{"formula": "hydrogen interstitial near the heterointerface of an amorphous HfO2 film on amorphous In2O3", "case": "3.2 Å from interface 1 in a-In2O3, bonded to 1 O for q = +1 and to 1 In for q = -1", "xc": "HSE", "remark": "one site in one model; one charge is only metastable; not converged with the cell's size; this method missed its lab check", "transition level above valence band of amorphous In2O3 (+1/-1) [eV]": 3.58, "transition level below conduction band of amorphous In2O3 (+1/-1) [eV]": -1.54, "transition level above valence band of amorphous HfO2 (+1/-1) [eV]": 3.82, "transition level below conduction band of amorphous HfO2 (+1/-1) [eV]": 1.73}
{"formula": "wurtzite AlN", "sg": "P6_3mc", "case": "complex formed by a scandium substitutional on aluminum and a lithium substitutional on aluminum, charge +1, spin 3/2, about Cs symmetry, nucleus: Sc with 4 N at 2.03 to 2.08 Å, part of the defect, 3.02 Å from the atom with the most spin", "xc": "r2SCAN on HSE06 geometries", "remark": "not checked against measurements", "quadrupole coupling eQVzz/h of ⁴⁵Sc [MHz]": -10.1}
{"formula": "scission of a ring bond in cyclo[CCCHCH(O)CH]*, yielding CHCCCHCHO*, on Ir(100)", "xc": "rev-vdW-DF2", "remark": "not checked against measurements", "reaction energy (each species adsorbed separately) [eV]": -0.38}
{"formula": "gaseous InF3(C2H4)", "case": "name: (ethylene)trifluoroindium", "xc": "binary-encounter-Bethe (BEB) theory on G0W0 levels//ωB97X-D3(BJ)", "remark": "not checked against measurements", "electron-impact ionization rate coefficient (Maxwellian electrons, kT = 2 eV) [m³/s]": 6.9e-17, "electron-impact ionization rate coefficient (Maxwellian electrons, kT = 3 eV) [m³/s]": 9.3e-16, "electron-impact ionization rate coefficient (Maxwellian electrons, kT = 5 eV) [m³/s]": 8.8e-15, "electron-impact ionization rate coefficient (Maxwellian electrons, kT = 10 eV) [m³/s]": 6.1e-14}
{"formula": "α-cristobalite SiO2(101) surface with 4.9 single silanol groups per nm²", "case": "Si atom (in C4H13N2O3Si; bonded to O and 2 N, and to O of the surface) of the adsorbed product of the step O-SiH(NMe2)2* + O3 → O-Si(NMe2)2(OOOH)* (earlier: SiH(NMe2)3 binds at O-H and loses NMe2 as HNMe2), 0.61 nm⁻² coverage", "xc": "HSE06 ΔSCF on r2SCAN+rVV10 geometries", "remark": "not checked against measurements; the product may have lower forms", "core-level Si 2p3/2 binding-energy shift (relative to Si bonded to H and 3 N in gaseous SiH(NMe2)3) [eV]": 1.65}
{"formula": "GaAl3P4", "sg": "P-43m", "case": "interstitial Ta, an ordered alloy, in the growth that favours it most, with chemical potentials relative to the elements of -1 eV for Ta", "xc": "r2SCAN with HSE06 band edges", "remark": "a lower state may be missing; an unsure finite-size correction; not checked against measurements", "formation energy with Fermi level at valence band top (charge +5) [eV]": 2.67, "formation energy with Fermi level at valence band top (charge +3) [eV]": 2.20}
{"formula": "P-4m2 InAlP2 doped with 6.8×10^20 cm^-3 C on P sites (3.12% substitution)", "case": "non-SOC calculation, ordered alloy host at its undoped r2SCAN lattice constants, periodic neutral impurity array", "xc": "TASK on r2SCAN geometries", "remark": "the same calculation in HSE06 missed its lab check", "optical effective mass (undoped host with as many holes in rigid bands) [m_e]": 0.646, "unscreened plasma energy (undoped host with as many holes in rigid bands) [eV]": 1.21}
{"formula": "(Al,Nb)-codoped HfO2 in the non-polar Pbcn phase, with Al on 6.25% and Nb on 6.25% of cation sites", "case": "in-plane lattice fixed to the polar phase's (001) plane at 0% biaxial strain, most stable orientation of this phase, one Hf28Al2Nb2O64 special quasirandom structure", "xc": "HSE06 on r2SCAN+rVV10 geometries", "remark": "not checked against measurements", "energy relative to the polar Pca21 film [meV per formula unit]": -12.0}
{"formula": "zinc-blende BP", "sg": "F-43m", "case": "molybdenum substitutional on boron, uncharged, spin moment 1 μ_B per defect, 1e20 defects per cm³", "xc": "r2SCAN + T-matrix and Boltzmann transport", "remark": "this method missed its lab check; leaves out scattering by the defect's spin or reorientation; rough, as its electronic state depends on the k-points", "mean phonon-defect scattering rate from the force-constant change alone (1.5 THz) [ns⁻¹]": 0.14, "mean phonon-defect scattering rate from the force-constant change alone (2 THz) [ns⁻¹]": 0.46, "mean phonon-defect scattering rate from the force-constant change alone (3 THz) [ns⁻¹]": 2.4, "mean phonon-defect scattering rate from the force-constant change alone (4 THz) [ns⁻¹]": 8.9, "mean phonon-defect scattering rate from the force-constant change alone (6 THz) [ns⁻¹]": 210, "mean phonon-defect scattering rate from the force-constant change alone (8 THz) [ns⁻¹]": 170}
{"formula": "BH2 adsorbed on Mo(321) with a precoverage of 3.6 N(CH3)2 nm⁻²", "case": "A = 1.11 nm²", "xc": "r2SCAN+rVV10//rev-vdW-DF2", "remark": "the same calculation in rev-vdW-DF2 missed its lab check on clean surfaces; the layer rearranges into a higher form than its reference, and a lower one may exist", "formation energy (against BH3(g) and H2(g)) [eV]": -2.64, "change in adsorption energy from the clean surface (positive if weaker) [eV]": 0.32}
{"formula": "W(110), with half a layer of O in threefold hollows (2×1)", "case": "band of the umbrella of CH3 bonded to N (mixed with the antisymmetric deformation of CH3 bonded to N; 2 modes per cell) at the reacting site after the step SiMe3(NMe2) → SiMe3* + NMe2*, 1.1 nm² cell", "xc": "r2SCAN+rVV10", "remark": "the product may have lower forms", "share of the named motion in the band [%]": 60}
{"formula": "ordered Mg0.125Zn0.875Se", "sg": "F-43m", "case": "tungsten at an interstitial site, ordered alloy", "xc": "DD-RSH-CAM", "remark": "a lower state may be missing; spin-orbit coupling matters here, and is left out; less sure for a partly filled d or f shell; this method missed its lab check", "transition level above valence band (+3/+2) [eV]": 1.26, "transition level below conduction band (+3/+2) [eV]": 1.94, "transition level above valence band (+2/+1) [eV]": 2.02, "transition level below conduction band (+2/+1) [eV]": 1.18, "transition level above valence band (+1/0) [eV]": 2.76, "transition level below conduction band (+1/0) [eV]": 0.45}
{"formula": "clean (101) facet of anatase-phase TiO2", "case": "ordered monolayer of the carboxylic acid C12H24O3 (R-COOH → RCOO* + H*, R = 11-hydroxyundecyl, H* on a surface anion), 3.45 molecules per square nanometre, with 2 in the computational cell", "xc": "r2SCAN+rVV10 on rev-vdW-DF2 geometries", "remark": "this kind of calculation missed its lab check; such changes were mostly too negative", "change in work function on coating (the step in the vacuum level, with no band bending) [eV]": -2.16}
{"formula": "first transition state in the aqueous oxidation of the Si-H bond of SiH2(GeH3)-H (a cluster model of SiGe) by H2O2 with HF", "case": "3 further explicit waters, etchant at 1 mol/L, its parts already together, multistep oxidation; at this point: Si-O forms and 4 H transfers", "xc": "ωB97M-V/SMD//B3LYP-D4", "Si-H Wiberg bond order (bond to the leaving group)": 0.92, "intrinsic atomic orbital charge on the central Si [e]": 0.57, "intrinsic atomic orbital charge on the leaving H [e]": -0.16, "Si-O Wiberg bond order (forming bond)": 0.20}
{"formula": "4H-SiC", "sg": "P6_3mc", "case": "complex formed by a magnesium substitutional on silicon and a magnesium substitutional on silicon, Si(k) and Si(k) sites, total magnetization 2 μ_B (q = -2) and 1 μ_B (q = -3)", "xc": "r²SCAN", "remark": "the spin is unsure; the pair isn't bound at some charges; such energies were too low in their lab check", "vertical emission energy if radiative (electron capture at charge -2) [eV]": 1.23, "vertical photoionization energy (electron release from charge -3) [eV]": 1.55, "vertical emission energy if radiative (hole capture at charge -3) [eV]": 1.06, "vertical photoionization energy (hole release from charge -2) [eV]": 1.38}
{"formula": "the gas-phase protolysis Nb(CH3O)5 + HCl → Nb(CH3O)4Cl + CH3OH", "xc": "transition-state theory with Eckart tunneling on PW6B95-D3(BJ)//ωB97X-D3(BJ)", "remark": "the same calculation in ωB97M-V missed its lab check on rates; overstated, as the saddle lies below the reactants", "log10 of the rate constant in cm³ molecule⁻¹ s⁻¹ (100 °C, high-pressure limit)": -11.1, "log10 of the rate constant in cm³ molecule⁻¹ s⁻¹ (200 °C, high-pressure limit)": -11.7, "log10 of the rate constant in cm³ molecule⁻¹ s⁻¹ (300 °C, high-pressure limit)": -12.1, "log10 of the rate constant in cm³ molecule⁻¹ s⁻¹ (400 °C, high-pressure limit)": -12.3}
{"formula": "amorphous InZnO_x (In/Zn = 1/3)", "case": "O atom (neighbours Zn at 1.95 Å (which has 3 O), Zn at 1.98 Å (4 O), Zn at 2.10 Å (3 O), In at 2.22 Å (6 O), Zn at 2.41 Å (4 O); 2.23 Å from the defect) at an O vacancy with one H 3.7 Å away (charge -1; as H on metal; the missing O was bonded to 4 Zn; the metals nearest to the vacant site are Zn at 1.3 Å, Zn at 1.7 Å, Zn at 1.7 Å, Zn at 2.8 Å and In at 3.3 Å)", "xc": "r2SCAN ΔSCF", "remark": "not checked against measurements; a learned potential made the glass; it may ionize in a larger cell; metals trap two of the electrons, and in HSE06 such forms are almost never as stable as charge +1; includes a lasting rearrangement of the glass; without the cell's charged background, about 0.2 eV higher per unit of positive charge", "core-level O 1s binding-energy shift (relative to its element's mean in the defect-free film) [eV]": -0.54}
{"formula": "oxygen vacancy (V_O) close to the interface of indium-terminated InP(001) with Al2O3", "case": "3.5 Å into the amorphous Al2O3 from interface 1, the upper cation-terminated (001) face of InP against Al2O3, at a site bonded to 3 Al", "xc": "HISS", "remark": "one site in one model; a metastable level in HSE06; the same calculation in HSE06 missed its lab check", "transition level above valence band of InP (+1/0) [eV]": 1.08}
{"formula": "Er-doped m-HfO2 (P21/c), 6.25 cat% Er, with 1.56% compensating O vacancies", "case": "in-plane lattice fixed to the polar phase's (001) plane at +2% biaxial strain, most stable orientation of this phase, one Hf30Er2O63 special quasirandom structure", "xc": "GGA-PBEsol", "remark": "not checked against measurements", "energy relative to the polar Pca21 film [meV per formula unit]": -83.2}
{"formula": "Ti adatom on freestanding 1L-WSe2 (2H, biaxial strain ε = +4%)", "xc": "dielectric-dependent range-separated hybrid r2SCAN", "most stable charge with Fermi level in mid gap [e]": 1, "highest stable charge [e]": 2, "lowest stable charge [e]": 0.00}
{"formula": "zinc-blende CdTe", "sg": "F-43m", "case": "native tellurium interstitial, total magnetization (μB): 1 for q = +1, 0 for q = 0", "xc": "r²SCAN", "remark": "such values missed their lab check", "relaxation energy (charge +1, from the geometry of charge 0) [eV]": 0.20, "Huang Rhys factor (charge +1, from the geometry of charge 0)": 39, "effective phonon energy (charge +1, along the +1/0 configuration coordinate) [meV]": 4, "relaxation energy (charge 0, from the geometry of charge +1) [eV]": 0.26, "Huang Rhys factor (charge 0, from the geometry of charge +1)": 44, "effective phonon energy (charge 0, along the +1/0 configuration coordinate) [meV]": 5}
{"formula": "HfSi2", "sg": "Cmcm", "case": "free-standing 2.43 nm thick (010) film, 16 atomic layers, both faces Si-terminated and cut 2.10 Å above the next Hf layer", "xc": "r²SCAN", "remark": "not checked against measurements", "excess energy over the bulk crystal (0 K, surplus atoms referred to diamond Si) [eV/atom]": 0.163, "excess energy per nominal surface area (0 K, surplus atoms referred to diamond Si) [J/m²]": 1.96}
{"formula": "thermal ALD of MoSi2 on Si-terminated hexagonal MoSi2(10-11) from Mo((CH3)3CN)2(N(CH3)2)2, then SiH4, then H2", "case": "doses: 10 Pa for 2 s then 100 Pa for 10 s then 100 Pa for 10 s, with 5 s purges", "xc": "a mean-field microkinetic model on rev-vdW-DF2 (worse than guessing on published processes)", "remark": "this model missed its lab check; growth from the precursor alone may be false; the model has no sink for the precursor's carbon, so any that stays limits growth; saturation is unsure, as dense layers rebuild the surface; no growth of MoSi2, with solid Si3N4 favoured; that may be false, as this functional puts deposition too far uphill; a gap in growth may be false, as a full layer can jam in the model", "net Mo growth per cycle (300 °C) [atoms/nm²]": 0.00, "net Si growth per cycle (300 °C) [atoms/nm²]": 0.00, "net Mo growth per cycle (400 °C) [atoms/nm²]": 0.00, "net Si growth per cycle (400 °C) [atoms/nm²]": 0.0079}
{"formula": "InGaZnO4 (amorphous, low density, 5.24 g/cm³)", "case": "O atom (bonded to 1 In, 1 Ga and 1 Zn; 3.82 Å from the defect) at an O vacancy (charge +2; the missing O was bonded to 1 In and 2 Ga; nearest metals Ga at 2.0 Å, In at 2.6 Å, Zn at 2.8 Å, Ga at 2.8 Å and Ga at 3.2 Å)", "xc": "r²SCAN", "remark": "not checked against measurements; a learned potential made the glass; includes a lasting rearrangement of the glass; without the cell's charged background, about 0.2 eV higher per unit of positive charge; with the core hole its sign may differ", "initial-state O 1s binding-energy shift (relative to its element's mean in the defect-free film) [eV]": -0.11, "initial-state O 1s binding-energy shift (relative to the same atom without the defect) [eV]": -0.01}